First-principles data

amorphous InGaZnO4 with 6.9 OH per nm², surface O atom (bonded to H and In, and to Zr of the adsorbate; donating an H bond to O; level with the adsorbate-free surface's top heavy atom) beside the adsorbed product of the step O-ZrCl3* + H2O → O-ZrCl2(OH)* + HCl (earlier: ZrCl4 binds at O-H and loses Cl as HCl), coverage 0.86 per nm² / r2SCAN ΔSCF on r2SCAN+rVV10 geometries (remark: its lab check passed, but had no case like this; one small patch, and a learned potential made the glass; the surface is metastable, as it has a lower form; the product may have lower forms) / core-level O 1s binding energy (from the vacuum level of the adsorbate-free surface, calibrated to one measured line) 535.38 eV / core-level O 1s binding-energy shift (relative to the substrate's own line) 0.83 eV / initial-state part of the O 1s shift (relative to the substrate's own line) -0.08 eV / final-state (screening) part of the O 1s shift (relative to the substrate's own line) 0.91 eV
α-cristobalite SiO2(101) with 4.9 single silanols per nm², reaction O-Hf(NEtMe)3* + NH3 → O-Hf(NH2)(NEtMe)2* + HNEtMe (co-reactant's ligand exchange; following O-H* + Hf(NEtMe)4 → O-Hf(NEtMe)3* + HNEtMe; the grafted Hf is bonded to one O and one OH of the surface), 1.63 nm² cell / HSE06-D3(BJ)//r2SCAN+rVV10 (remark: not checked against measurements; includes a rearrangement after desorption; other bonds change too) / desorption energy of the gaseous product -1.13 eV
dissociation step *BH₂N(CH₃)₂ → *N(CH₃)₂ + *BH₂ on the (111) facet of Mo / rev-vdW-DF2 (remark: not checked against measurements) / reaction energy (each species adsorbed separately) -0.28 eV
diamond cubic Si (Fd3̄m), Se–Se complex (Se_Si–Se_Si), net spin 1 μB at charge +1 and 0 μB at charge 0 / HSE06 (remark: depends on the cell's size) / mass-weighted displacement ΔQ between the charge states (+1/0) 0.48 amu^½ Å / largest displacement of an atom between the charge states (+1/0) 0.02 Å
layer of N adatoms on the (101̄1) surface of Ru, 0.93 nm² cell / rev-vdW-DF2 / work function (1.1 per nm²) 5.24 eV / mean Bader charge per adsorbate (1.1 per nm²) -0.94 e / work function (4.3 per nm²) 5.50 eV / mean Bader charge per adsorbate (4.3 per nm²) -0.91 e / work function (7.6 per nm²) 5.88 eV / mean Bader charge per adsorbate (7.6 per nm²) -0.86 e
amorphous Si₃N₄ with surface densities of 4.3 NH₂ and 4.3 NH per nm², reaction N-H* + WCl5 → N-WCl4* + HCl at a full inhibitor layer of acetic acid (bound by AcOH + NH2* → C2H3O2* + NH3; 4.3 per nm²), 1.16 nm² cell, gas at 10 Pa / transition-state theory on HSE06-D3(BJ)//r2SCAN+rVV10 (remark: not checked against measurements; its edge-sharing tetrahedra may be unusually reactive; one patch of a glass that a learned potential made; the slab has a lower form; with estimated vibrations) / log10 of the rate constant of the reaction from the adsorbed state in s⁻¹ (400 °C) 0.0
zinc-blende SiC, N at an interstitial site, in the lowest form on its migration path / r2SCAN (remark: not checked against measurements) / relaxation volume (charge +1, Fermi level at the valence band top) 10.7 Å³ / relaxation volume (charge +1, Fermi level at the conduction band bottom) 10.2 Å³